Calculated properties

formula, theory, energy change upon grafting [eV per site]
"Si(111) with 1/3 ML each of As, H and Sb under +0.5% strain", VASP (PBE), -0.474